{"formula": "Si0.5Ge0.5(100)-(2×1) with one H on each dimer atom, then H replaced by F at 4.9 per nm²", "case": "recoil ejection of SiF2 from the surface, individual trajectory after a 5.502 eV surface-normal kick toward the vacuum on SiF2 as a whole, linked to the slab by 2 Si–Si bonds, its Si located 3.01 Å below the uppermost atom, 1.22 nm² cell at 0 K", "xc": "r2SCAN molecular dynamics", "ΔPE at 13.3 fs [eV]": 0.79, "ΔPE at 28.3 fs [eV]": 2.08, "ΔPE at 47.8 fs [eV]": 3.52, "ΔPE at 89.8 fs [eV]": 4.85, "ΔPE at 269.8 fs [eV]": 4.60, "ΔPE at 383.8 fs [eV]": 4.18}
{"formula": "β polymorph of Si3N4 with 6.0 NH2 and 6.0 NH per nm² on its (0001) facet", "case": "one impact of a neutral 25 eV Ar atom, incident along the normal, on a line that passes 1.55 Å from H 0.1 Å above the top and 0.40 Å from H 0.8 Å below the top, slab at 0 K, depths below the host's highest atom, negative above it", "xc": "r2SCAN molecular dynamics", "remark": "one trajectory, not a mean", "ΔPE at 1.2 fs [eV]": -0.03, "ΔPE at 7.1 fs [eV]": 0.08, "ΔPE at 13 fs [eV]": 0.71, "ΔPE at 19 fs [eV]": 2.99, "ΔPE at 26 fs [eV]": 8.80, "ΔPE at 28.7 fs [eV]": 10.68}
{"formula": "GaN(0001) with 0.75 ML Cl (three per four top-layer Ga atoms)", "case": "one impact of a neutral 5 eV H atom, perpendicular incidence, aimed 0.1 Å off the highest Ga atom, path 1.78 Å from Cl (1.8 Å above the top) and 1.85 Å from Cl (1.8 Å above the top), substrate at 0 K, depths from the host's highest atom, positive downward, negative above", "xc": "r2SCAN molecular dynamics", "remark": "one trajectory, not a mean", "ΔPE at 0.3 fs [eV]": -0.03, "ΔPE at 2.3 fs [eV]": 0.02, "ΔPE at 4.4 fs [eV]": 0.24, "ΔPE at 6.5 fs [eV]": 0.67, "ΔPE at 8.7 fs [eV]": 0.32, "ΔPE at 11.4 fs [eV]": 4.71}
{"formula": "Ru(0001), with a quarter layer of O in hcp hollows (2×2)", "case": "recoil ejection of O from the surface, single trajectory, 7.612 eV given to the O on top of the slab (3 O-Ru bonds to the surface), directed 25° off the outward normal along a random unobstructed azimuth, 1.01 nm² lateral cell, 0 K", "xc": "r2SCAN molecular dynamics", "ΔPE at 6.8 fs [eV]": 1.59, "ΔPE at 13.69 fs [eV]": 3.58, "ΔPE at 25.16 fs [eV]": 4.86, "ΔPE at 38.81 fs [eV]": 5.45, "ΔPE at 59.79 fs [eV]": 5.77}
{"formula": "bare TiN(100)", "case": "one impact of a neutral 5 eV F atom, incident along the normal, on a line that passes 1.08 Å from N at the top and 1.12 Å from Ti 0.2 Å below the top, slab at 0 K, depths below the host's highest atom, negative above it", "xc": "r2SCAN molecular dynamics", "remark": "the total energy wasn't well conserved; one trajectory, not a mean", "ΔPE at 1 fs [eV]": -2.98, "ΔPE at 7.9 fs [eV]": -3.68, "ΔPE at 14.7 fs [eV]": -3.47, "ΔPE at 23.2 fs [eV]": 1.96, "ΔPE at 26.2 fs [eV]": 0.60, "ΔPE at 39 fs [eV]": -0.58}
{"formula": "bare W(110) plus 14.2 F/nm²", "case": "one impact of a neutral 25 eV Ar atom, incident along the normal, aimed at a point 0.1 Å from the middle of the widest gap between the top atoms, on a line that passes 1.92 Å from F 1.6 Å above the top and 1.74 Å from F 1.2 Å above the top, slab at 0 K, depths below the host's highest atom, negative above it", "xc": "r2SCAN molecular dynamics", "remark": "one trajectory, not a mean", "ΔPE at 40.9 fs [eV]": 10.61, "ΔPE at 51.5 fs [eV]": 8.23, "ΔPE at 61.9 fs [eV]": 8.24, "ΔPE at 71.9 fs [eV]": 9.27, "ΔPE at 81.7 fs [eV]": 8.90, "ΔPE at 91.6 fs [eV]": 9.16}
{"formula": "free sheet of graphene", "case": "one impact of a neutral 25 eV Ar atom, incident along the normal, aimed at a point 0.1 Å from the highest C atom, on a line that passes 0.10 Å from C at the top and 1.36 Å from C at the top, slab at 0 K, depths below the host's highest atom, negative above it", "xc": "r2SCAN molecular dynamics", "remark": "one trajectory, not a mean", "ΔPE at 71.9 fs [eV]": 10.86, "ΔPE at 95.3 fs [eV]": 11.77, "ΔPE at 136.8 fs [eV]": 10.08}
{"formula": "a-Al2O3 with OH (reconstructed), OH → F at 3.6 nm⁻²", "case": "recoil ejection of AlF from the surface, outward-normal kick to the whole AlF group incl. shared ligands, 4 Al-O and 1 F-Al bonds to the surface, Al 2.39 Å below the highest atom, 1.11 nm² cell, 0 K, one trajectory, 28.56 eV recoil", "xc": "r2SCAN molecular dynamics", "remark": "a learned potential made the glass", "ΔPE at 42.89 fs [eV]": 16.11, "ΔPE at 51.81 fs [eV]": 16.44, "ΔPE at 63.55 fs [eV]": 18.24, "ΔPE at 74.8 fs [eV]": 19.17, "ΔPE at 87.94 fs [eV]": 19.24}
{"formula": "SiO2(101) (α-cristobalite), 4.9 nm⁻² single silanols + 4.9 nm⁻² added HCl", "case": "one impact of a neutral 25 eV Ar atom, θ = 0°, aim point 0.1 Å from the topmost Si atom, impact parameters 1.42 Å to Cl at 2.3 Å above the top and 0.07 Å to H at 0.8 Å above the top, T = 0 K, depth positive below the host's topmost atom and negative above", "xc": "r2SCAN molecular dynamics", "remark": "the total energy wasn't well conserved; one trajectory, not a mean", "ΔPE at 1.2 fs [eV]": 0.00, "ΔPE at 7.1 fs [eV]": 0.09, "ΔPE at 13 fs [eV]": 0.81, "ΔPE at 19 fs [eV]": 3.51, "ΔPE at 24 fs [eV]": 5.75, "ΔPE at 26.7 fs [eV]": 5.29}
{"formula": "Si(100)-(2×1), with one F on each dimer atom", "case": "one impact of a neutral 25 eV Cl atom, incident along the normal, aimed at a point 0.1 Å from the highest Si atom, on a line that passes 0.59 Å from F 1.5 Å above the top and 0.10 Å from Si at the top, slab at 0 K, depths below the host's highest atom, negative above it", "xc": "r2SCAN molecular dynamics", "remark": "one trajectory, not a mean", "ΔPE at 0.8 fs [eV]": -0.12, "ΔPE at 6.2 fs [eV]": -0.07, "ΔPE at 11.6 fs [eV]": 0.66, "ΔPE at 17.3 fs [eV]": 5.26, "ΔPE at 21 fs [eV]": 8.14, "ΔPE at 25.3 fs [eV]": 5.27}
{"formula": "rearranged amorphous HfO2 with F", "case": "recoil ejection of HfF from the surface, collective outward surface-normal recoil of 26.12 eV on HfF with its co-shared ligands, 4 Hf-O, 2 Hf-F and 1 F-Hf substrate bonds, Hf 3.49 Å below the highest atom, 1.19 nm² cell, 0 K, one trajectory", "xc": "r2SCAN molecular dynamics", "remark": "a learned potential made the glass", "ΔPE at 10.21 fs [eV]": 2.02, "ΔPE at 21.59 fs [eV]": 5.00, "ΔPE at 33.96 fs [eV]": 6.90, "ΔPE at 47.51 fs [eV]": 7.40, "ΔPE at 60.82 fs [eV]": 9.16, "ΔPE at 77.79 fs [eV]": 9.28}
{"formula": "bare Cu(111)", "case": "one impact of a neutral 25 eV Xe atom, incident along the normal, on a line that passes 0.71 Å from Cu at the top and 1.90 Å from Cu at the top, slab at 0 K, depths below the host's highest atom, negative above it", "xc": "r2SCAN molecular dynamics", "remark": "one trajectory, not a mean", "ΔPE at 1.3 fs [eV]": -0.05, "ΔPE at 11.6 fs [eV]": -0.07, "ΔPE at 22.3 fs [eV]": 0.00, "ΔPE at 33 fs [eV]": 0.59, "ΔPE at 44.2 fs [eV]": 4.51, "ΔPE at 51.9 fs [eV]": 9.14}
{"formula": "surface obtained by adding 0.8 HBr units per nm² to clean Ge(100) with p(2×2) dimer buckling", "case": "recoil ejection of Br from the surface, outermost Br atom with 1 Br-Ge bond to the surface, 3.839 eV recoil along the outward surface normal, 1.28 nm² cell, 0 K, single trajectory", "xc": "r2SCAN molecular dynamics", "ΔPE at 18.39 fs [eV]": 0.68, "ΔPE at 38.19 fs [eV]": 1.49, "ΔPE at 60.19 fs [eV]": 2.11, "ΔPE at 90.99 fs [eV]": 2.70, "ΔPE at 126.19 fs [eV]": 2.96}
{"formula": "molybdenum (110) (clean starting surface, added hydrogen coverage 21.5 nm⁻²)", "case": "recoil ejection of MoH from the surface, outward normal recoil on the MoH moiety as a whole, bridging ligands shared with neighbours included, surface coordination 10 Mo-Mo/3 Mo-H/1 H-Mo, Mo 1.17 Å down from the highest atom, 0.84 nm² surface cell, 0 K, 10.29 eV, one trajectory", "xc": "r2SCAN molecular dynamics", "ΔPE at 111.9 fs [eV]": 8.51, "ΔPE at 145.61 fs [eV]": 9.08, "ΔPE at 187.99 fs [eV]": 9.06}
{"formula": "aluminum (110) (clean starting surface, added oxygen coverage 2.2 nm⁻²)", "case": "recoil ejection of O from the surface, 9.691 eV O recoil perpendicular to and away from the surface, outermost site, 3 O–Al surface bonds, cell area 0.90 nm², 0 K, one run", "xc": "r2SCAN molecular dynamics", "ΔPE at 5.07 fs [eV]": 1.06, "ΔPE at 10.69 fs [eV]": 3.19, "ΔPE at 16.22 fs [eV]": 4.83, "ΔPE at 24.2 fs [eV]": 5.85, "ΔPE at 33.48 fs [eV]": 6.57, "ΔPE at 44.23 fs [eV]": 7.22}
{"formula": "bare tetragonal SrTiO3(001), TiO2-ended", "case": "recoil ejection of O from the surface, kick along the outward normal to the O atom, which has 2 O-Sr and 2 O-Ti bonds to the surface and is outermost, 1.21 nm² cell at 0 K, one trajectory after a recoil of 10.23 eV", "xc": "r2SCAN molecular dynamics", "ΔPE at 54.08 fs [eV]": 7.92, "ΔPE at 69.53 fs [eV]": 8.20}
{"formula": "bare Cu2O(111)", "case": "recoil ejection of Cu from the surface, kick along the outward normal to the Cu atom, which has 1 Cu-O bond to the surface and lies 1.23 Å below the highest atom, 1.24 nm² cell at 0 K, one trajectory after a recoil of 4.418 eV", "xc": "r2SCAN molecular dynamics", "remark": "may be off, as the trajectory didn't conserve energy well", "ΔPE at 138.57 fs [eV]": 3.50, "ΔPE at 174.57 fs [eV]": 3.73, "ΔPE at 219.57 fs [eV]": 3.70}
{"formula": "fluorinated wurtzite ZnO(0001), with 5.6 bridging F per nm²", "case": "recoil ejection of ZnF from the surface, kick along the outward normal to the group ZnF as a whole with ligands that it shared with its neighbours, which has 3 Zn-O, 1 Zn-F and 2 F-Zn bonds to the surface and whose Zn lies 1.10 Å below the highest atom, 1.08 nm² cell at 0 K, one trajectory after a recoil of 6.233 eV", "xc": "r2SCAN molecular dynamics", "remark": "may be off, as the trajectory didn't conserve energy well", "ΔPE at 14.95 fs [eV]": 1.00, "ΔPE at 31.02 fs [eV]": 2.28, "ΔPE at 51.93 fs [eV]": 3.62, "ΔPE at 75.93 fs [eV]": 4.31, "ΔPE at 111.93 fs [eV]": 4.06, "ΔPE at 150.93 fs [eV]": 5.07}
{"formula": "MoS2 monolayer after addition of F at an areal density of 1.4 per square nanometre", "case": "recoil ejection of F from the surface, outermost F atom with 1 F-S bond to the surface, 2.715 eV recoil along the outward surface normal, 1.40 nm² cell, 0 K, single trajectory", "xc": "r2SCAN molecular dynamics", "ΔPE at 10.26 fs [eV]": 0.65, "ΔPE at 23.44 fs [eV]": 1.44, "ΔPE at 40.62 fs [eV]": 1.77, "ΔPE at 60.23 fs [eV]": 1.93, "ΔPE at 79.84 fs [eV]": 2.06}
{"formula": "clean MgO(100)", "case": "one impact of a neutral 5 eV H atom, incident along the normal, aimed at a point 0.1 Å from the highest Mg atom, on a line that passes 0.10 Å from Mg at the top and 0.09 Å from O 2.1 Å below the top, slab at 0 K, depths below the host's highest atom, negative above it", "xc": "r2SCAN molecular dynamics", "remark": "one trajectory, not a mean", "ΔPE at 12.7 fs [eV]": -0.06, "ΔPE at 14.8 fs [eV]": 0.01, "ΔPE at 17 fs [eV]": 0.15, "ΔPE at 58.4 fs [eV]": 0.22}